Simulation summary

low-cristobalite SiO2(101) carrying 4.9 surface-bound NH2 species per nm², full inhibitor layer of butanethiol (bound by BuSH + NH2* → C4H9S* + NH3), 1.63 nm² supercell, coverage of 4.9 molecules/nm² / r2SCAN+rVV10 (remark: this method missed its lab check on layers' densities and losses; the slab has a lower form; this layer may not form) / reaction energy per molecule, averaged over the layer: -0.21 eV / ΔE_r of re-attaching the weakest-held molecule: -0.26 eV
a-TiO2 slab with 4.1 surface OH per nm², full inhibitor layer of (dimethylamino)trimethylsilane (bound by SiMe3(NMe2) + H* → SiC3H9* + C2H7N), 1.46 nm² supercell, coverage of 3.4 molecules/nm² / r2SCAN+rVV10 (remark: this method missed its lab check on layers' densities and losses; one patch of a glass that a learned potential made) / reaction energy per molecule, averaged over the layer: -1.00 eV / ΔE_r of re-attaching the weakest-held molecule: -0.99 eV
a-Al2O3 slab with 7.2 surface OH per nm², full inhibitor layer of imidazole (bound by imidazole → imidazole*), 1.11 nm² supercell, coverage of 1.8 molecules/nm² / HSE06-D3(BJ)//r2SCAN+rVV10 (remark: r2SCAN+rVV10 missed its lab check on layers' densities and losses; one more molecule would fit; one patch of a glass that a learned potential made; the slab has a lower form) / reaction energy per molecule, averaged over the layer: -1.30 eV / ΔE_r of re-attaching the weakest-held molecule: -1.11 eV
bare ruthenium(0001), full inhibitor layer of pyridine (bound by pyridine → pyridine*), 1.57 nm² supercell, coverage of 2.5 molecules/nm² / optB88-vdW//r2SCAN+rVV10 (remark: r2SCAN+rVV10 missed its lab check on layers' densities and losses) / reaction energy per molecule, averaged over the layer: -1.97 eV / ΔE_r of re-attaching the weakest-held molecule: -1.80 eV
a-HfO2 slab with 6.7 surface OH per nm², full inhibitor layer of 1-hexyne (bound by BuCCH + OH* → C6H9* + H2O), 1.19 nm² supercell, coverage of 5.0 molecules/nm² / ωB97M-V//r2SCAN+rVV10 (remark: r2SCAN+rVV10 missed its lab check on layers' densities and losses; one patch of a glass that a learned potential made; the full layer is unfavourable at 200 °C and 100 Pa) / reaction energy per molecule, averaged over the layer: 0.65 eV / ΔE_r of re-attaching the weakest-held molecule: 0.84 eV
amorphous Si3N4 with 4.3 NH2 and 4.3 NH per nm², full inhibitor layer of methanesulfonic acid (bound by MeSO3H + NH2* → CH3SO3* + NH3), 1.16 nm² cell, 3.4 molecules per nm² / r2SCAN+rVV10 (remark: this method missed its lab check on layers' densities and losses; one patch of a glass that a learned potential made; the slab has a lower form) / reaction energy per molecule, averaged over the layer: -0.96 eV / ΔE_r of re-attaching the weakest-held molecule: -0.85 eV
bare molybdenum(110), full inhibitor layer of 1-octanethiol (bound by OctSH → C8H17S* + ½ H2), 1.54 nm² supercell, coverage of 5.9 molecules/nm² / rev-vdW-DF2//r2SCAN+rVV10 (remark: r2SCAN+rVV10 missed its lab check on layers' densities and losses) / reaction energy per molecule, averaged over the layer: -2.85 eV / ΔE_r of re-attaching the weakest-held molecule: -3.18 eV
bare copper(111), full inhibitor layer of pyrrole (bound by pyrrole → C4H4N* + ½ H2), 1.48 nm² supercell, coverage of 4.0 molecules/nm² / optB88-vdW//r2SCAN+rVV10 (remark: r2SCAN+rVV10 missed its lab check on layers' densities and losses; the full layer is unfavourable at 200 °C and 100 Pa) / reaction energy per molecule, averaged over the layer: -0.16 eV / ΔE_r of re-attaching the weakest-held molecule: -0.10 eV
bare TiN(100), full inhibitor layer of hexanethiol (bound by HexSH → C6H13S* + ½ H2), 1.78 nm² cell, 5.6 molecules per nm² / r2SCAN+rVV10 (remark: this method missed its lab check on layers' densities and losses) / reaction energy per molecule, averaged over the layer: -1.67 eV / ΔE_r of re-attaching the weakest-held molecule: -1.72 eV
bare tungsten(110), full inhibitor layer of FC6H4NH2 (bound by FC6H4NH2 → C6H5NF* + ½ H2), 1.48 nm² supercell, coverage of 2.7 molecules/nm² / RPBE//r2SCAN+rVV10 (remark: r2SCAN+rVV10 missed its lab check on layers' densities and losses) / reaction energy per molecule, averaged over the layer: -0.25 eV / ΔE_r of re-attaching the weakest-held molecule: 0.19 eV
bare TiSi2(001) in the C54 phase, full inhibitor layer of acetic acid (bound by AcOH → C2H3O2* + H*), 1.57 nm² supercell, coverage of 3.2 molecules/nm² / r2SCAN+rVV10 (remark: this method missed its lab check on layers' densities and losses; the slab has a lower form) / reaction energy per molecule, averaged over the layer: -2.40 eV / ΔE_r of re-attaching the weakest-held molecule: -2.40 eV
OH-terminated a-WO3 (4.1 OH/nm²) as a model for tungsten native oxide, full inhibitor layer of ethanol (bound by EtOH + OH* → C2H5O* + H2O), 1.46 nm² supercell, coverage of 3.4 molecules/nm² / ωB97M-V//r2SCAN+rVV10 (remark: r2SCAN+rVV10 missed its lab check on layers' densities and losses; another form might fill its gaps; one patch of a glass that a learned potential made; this layer may not form) / reaction energy per molecule, averaged over the layer: -0.25 eV / ΔE_r of re-attaching the weakest-held molecule: -0.05 eV
a-Ta2O5 slab with 4.7 surface OH per nm², full inhibitor layer of bis(dimethylamino)dimethylsilane (bound by SiMe2(NMe2)2 + H* → SiC4H12N* + C2H7N), 1.27 nm² supercell, coverage of 3.1 molecules/nm² / r2SCAN+rVV10 (remark: this method missed its lab check on layers' densities and losses; one patch of a glass that a learned potential made; the slab has a lower form) / reaction energy per molecule, averaged over the layer: -1.25 eV / ΔE_r of re-attaching the weakest-held molecule: -0.89 eV
a-InGaZnO4 slab with 6.9 surface OH per nm², full inhibitor layer of (dimethylamino)trimethylsilane (bound by SiMe3(NMe2) + H* → SiC3H9* + C2H7N), 1.16 nm² supercell, coverage of 3.4 molecules/nm² / ωB97M-V//r2SCAN+rVV10 (remark: r2SCAN+rVV10 missed its lab check on layers' densities and losses; one patch of a glass that a learned potential made; the slab has a lower form) / reaction energy per molecule, averaged over the layer: -0.96 eV / ΔE_r of re-attaching the weakest-held molecule: -0.73 eV
hydroxylated rutile SnO2(110), with 4.7 terminal OH and 4.7 bridging OH per nm², full inhibitor layer of (dimethylamino)trimethylsilane (bound by SiMe3(NMe2) + H* → SiC3H9* + C2H7N), 1.29 nm² cell, 2.3 molecules per nm² / rev-vdW-DF2//r2SCAN+rVV10 (remark: r2SCAN+rVV10 missed its lab check on layers' densities and losses; this layer may not form) / reaction energy per molecule, averaged over the layer: -0.76 eV / ΔE_r of re-attaching the weakest-held molecule: -0.83 eV
bare Pt(111), full inhibitor layer of bis(dimethylamino)dimethylsilane (bound by SiMe2(NMe2)2 → SiC6H17N2* + ½ H2), 1.67 nm² cell, 1.2 molecules per nm² / optB88-vdW//r2SCAN+rVV10 (remark: r2SCAN+rVV10 missed its lab check on layers' densities and losses; another form might fill its gaps) / reaction energy per molecule, averaged over the layer: -1.41 eV / ΔE_r of re-attaching the weakest-held molecule: -1.05 eV